{"formula": "a-InGaZnO₄ (low density, 5.53 g/cc)", "case": "In atom (neighbours O at 2.05, 2.07, 2.11 and 2.12 Å; nearest metal Zn at 3.09 Å; 2.28 Å from the defect) at an O vacancy (charge +1; the missing O was bonded to 1 In, 1 Ga and 2 Zn; nearest metals Ga at 1.8 Å, Zn at 2.0 Å, In at 2.3 Å, Zn at 2.6 Å and Ga at 3.5 Å)", "xc": "LAK on r2SCAN geometries", "remark": "a learned potential made the glass; this form is never the stable one in HSE06", "spin-up minus spin-down s-electron count in the atomic PAW sphere [electrons]": 0.012, "spin-up minus spin-down p occupancy of the atom's PAW sphere [electrons]": 0.004, "d-orbital spin population in the atom's PAW sphere [electrons]": 0.005}